[RPBE on r²SCAN geometries] Sb_Ta substitutional defect in amorphous Ru₃₇Ta₃₇N₂₆, site-averaged (remark: not checked against measurements; a learned potential made the glass; some hops differ from the host atom's; some hops end in hardly any well; only 2 sites gave a value; sites were chosen for an easy hop of the host's atom): excess activation energy of vacancy-mediated hopping over Ta's own (hop barrier difference less vacancy binding) = -1.16 eV